Cu3Au-type TiIr3 by r²SCAN (remark: not checked against measurements) -> PDOS_Ti-s(E_F)/ΣPDOS(E_F) 4 %, percentage Ti p character of the projected density of states at the Fermi level 1 %, Ti d-state weight in the summed PDOS at E_F 13 %, PDOS_Ir-s(E_F)/ΣPDOS(E_F) 3 %, percentage Ir p character of the projected density of states at the Fermi level 5 %, Ir d-state weight in the summed PDOS at E_F 75 %
Ti2InC MAX phase by r²SCAN (remark: not checked against measurements) -> percentage C p character of the projected density of states at the Fermi level 2 %
ScOs2 (P63/mmc) by r²SCAN (remark: not checked against measurements) -> PDOS_Sc-s(E_F)/ΣPDOS(E_F) 2 %, percentage Sc p character of the projected density of states at the Fermi level 1 %, Sc d-state weight in the summed PDOS at E_F 18 %, PDOS_Os-s(E_F)/ΣPDOS(E_F) 2 %, percentage Os p character of the projected density of states at the Fermi level 3 %, Os d-state weight in the summed PDOS at E_F 73 %
CsCl-type LuPd by r²SCAN (remark: not checked against measurements) -> PDOS_Lu-s(E_F)/ΣPDOS(E_F) 9 %, percentage Lu p character of the projected density of states at the Fermi level 4 %, Lu d-state weight in the summed PDOS at E_F 55 %, PDOS_Pd-s(E_F)/ΣPDOS(E_F) 5 %, percentage Pd p character of the projected density of states at the Fermi level 7 %, Pd d-state weight in the summed PDOS at E_F 19 %
tantalum monoboride (Cmcm) by r²SCAN (remark: not checked against measurements) -> PDOS_Ta-s(E_F)/ΣPDOS(E_F) 1 %, percentage Ta p character of the projected density of states at the Fermi level 1 %, Ta d-state weight in the summed PDOS at E_F 86 %, PDOS_B-s(E_F)/ΣPDOS(E_F) 1 %, percentage B p character of the projected density of states at the Fermi level 11 %
theta-CuGa2 (P4/mmm) by r²SCAN (remark: not checked against measurements) -> PDOS_Cu-s(E_F)/ΣPDOS(E_F) 2 %, percentage Cu p character of the projected density of states at the Fermi level 3 %, Cu d-state weight in the summed PDOS at E_F 14 %, PDOS_Ga-s(E_F)/ΣPDOS(E_F) 17 %, percentage Ga p character of the projected density of states at the Fermi level 63 %, Ga d-state weight in the summed PDOS at E_F 1 %
MgCu2-type Al2La by r²SCAN (remark: not checked against measurements) -> PDOS_La-s(E_F)/ΣPDOS(E_F) 2 %, percentage La p character of the projected density of states at the Fermi level 3 %, La d-state weight in the summed PDOS at E_F 43 %, La f partial DOS at E_F (normalised to the sum of all partial DOS) 5 %, PDOS_Al-s(E_F)/ΣPDOS(E_F) 3 %, percentage Al p character of the projected density of states at the Fermi level 43 %
fcc lead by r²SCAN (remark: not checked against measurements; the lattice has imaginary phonons at 295 K in one or more functionals) -> PDOS_Pb-s(E_F)/ΣPDOS(E_F) 11 %, percentage Pb p character of the projected density of states at the Fermi level 87 %, Pb d-state weight in the summed PDOS at E_F 2 %
YCo2B2 (I4/mmm) by r²SCAN (remark: not checked against measurements) -> PDOS_B-s(E_F)/ΣPDOS(E_F) 3 %, percentage B p character of the projected density of states at the Fermi level 21 %
Li2PtIn (F-43m) by r²SCAN (remark: not checked against measurements) -> percentage In p character of the projected density of states at the Fermi level 54 %
CaPt2Ge2 (P4/nmm) by r²SCAN (remark: not checked against measurements; the lattice has imaginary phonons at 295 K in one or more functionals) -> PDOS_Ge-s(E_F)/ΣPDOS(E_F) 5 %, percentage Ge p character of the projected density of states at the Fermi level 43 %
Heusler Ni2ZrAl by r²SCAN (remark: not checked against measurements; the lattice has imaginary phonons at 295 K in one or more functionals) -> PDOS_Zr-s(E_F)/ΣPDOS(E_F) 1 %, Zr d-state weight in the summed PDOS at E_F 27 %, PDOS_Al-s(E_F)/ΣPDOS(E_F) 1 %, percentage Al p character of the projected density of states at the Fermi level 14 %, PDOS_Ni-s(E_F)/ΣPDOS(E_F) 3 %, percentage Ni p character of the projected density of states at the Fermi level 2 %
alpha-MoSi2 (I4/mmm) by r²SCAN (remark: not checked against measurements) -> percentage Mo p character of the projected density of states at the Fermi level 1 %, Mo d-state weight in the summed PDOS at E_F 67 %, PDOS_Si-s(E_F)/ΣPDOS(E_F) 1 %, percentage Si p character of the projected density of states at the Fermi level 30 %, Si d-state weight in the summed PDOS at E_F 2 %
D022 titanium trialuminide, TiAl3 prototype, Pearson symbol tI8 by r²SCAN (remark: not checked against measurements) -> PDOS_Ti-s(E_F)/ΣPDOS(E_F) 1 %, percentage Ti p character of the projected density of states at the Fermi level 1 %, Ti d-state weight in the summed PDOS at E_F 68 %, PDOS_Al-s(E_F)/ΣPDOS(E_F) 4 %, percentage Al p character of the projected density of states at the Fermi level 25 %, Al d-state weight in the summed PDOS at E_F 3 %
η2-CuAl by r²SCAN (remark: not checked against measurements) -> PDOS_Al-s(E_F)/ΣPDOS(E_F) 10 %, percentage Al p character of the projected density of states at the Fermi level 57 %, Al d-state weight in the summed PDOS at E_F 1 %, PDOS_Cu-s(E_F)/ΣPDOS(E_F) 5 %, percentage Cu p character of the projected density of states at the Fermi level 9 %, Cu d-state weight in the summed PDOS at E_F 18 %
L12 ScGa3 by r²SCAN (remark: not checked against measurements) -> PDOS_Sc-s(E_F)/ΣPDOS(E_F) 1 %, Sc d-state weight in the summed PDOS at E_F 33 %, PDOS_Ga-s(E_F)/ΣPDOS(E_F) 22 %, percentage Ga p character of the projected density of states at the Fermi level 41 %, Ga d-state weight in the summed PDOS at E_F 2 %